Simulation summary

Cu$_{2}$NiO$_{3}$ [Pmmn, #59], double counting: fixed, bands: r2scan, kelvin: 600
functional: r2SCAN+DMFT at 600 K with a fixed double counting, paramagnetic
paramagnet's largest lasting local moment along one axis by DMFT: 1.80 μB
largest instantaneous local moment along one axis by DMFT: 1.85 μB

Cu$_{2}$NiSiO$_{5}$ [C2/c, #15], double counting: following, bands: r2scan, kelvin: 600
functional: r2SCAN+DMFT at 600 K, paramagnetic
paramagnet's largest lasting local moment along one axis by DMFT: 1.85 μB
largest instantaneous local moment along one axis by DMFT: 1.89 μB

MgV$_{2}$O$_{5}$ [Cmcm, #63]
functional: r2SCAN+DMFT at 600 K, paramagnetic
paramagnet's largest lasting local moment along one axis by DMFT: 1.01 μB

SrCaCu(PO$_{4}$)$_{2}$ [P$\bar{1}$, #2], double counting: fixed, bands: pbesol, kelvin: 600
functional: PBEsol+DMFT at 600 K with a fixed double counting, paramagnetic
paramagnet's largest lasting local moment along one axis by DMFT: 0.82 μB
largest instantaneous local moment along one axis by DMFT: 0.91 μB

Cu$_{5}$V$_{2}$O$_{10}$ [P$\bar{1}$, #2], double counting: following, bands: r2scan, kelvin: 600
functional: r2SCAN+DMFT at 600 K, paramagnetic
paramagnet's largest lasting local moment along one axis by DMFT: 0.90 μB